SiHCl<sub>3</sub> precursor or reactant on an unpassivated β-Si<sub>3</sub>N<sub>4</sub>(0001) surface, molecular adsorption, coverage 0.67 nm⁻² by r2SCAN+rVV10 (remark: not checked against measurements; the surface is metastable, as it has a lower form; at best metastable, as a reacted form is lower in r2SCAN+rVV10) → adsorption energy, negative when adsorption is favourable -3.24 eV
amorphous GaZnO_x (Ga/Zn = 2/1), Ga atom (bonded to 4 O; 2.95 Å from the defect) at an O vacancy holding one H (charge -1; as H on metal; the missing O was bonded to 2 Ga and 1 Zn; nearest metals Ga at 1.4 Å, Zn at 1.8 Å, Ga at 2.2 Å, Ga at 3.1 Å and Ga at 3.2 Å) by HSE06 on r2SCAN geometries (remark: such values missed their lab check; a learned potential made the glass; metals trap two of the electrons) → ⁷¹Ga QCC (C_Q) 21.4 MHz